DFT results

We ran r2SCAN on B at the fcc Cu Σ13 (320)[001] symmetric tilt boundary (solute on the most highly compressed Cu site, 0.69 nm² of boundary per solute atom) (remark: this method missed its lab check) and found that its segregation energy relative to an interstitial site in bulk Cu (negative = favorable segregation) is -1.54 eV.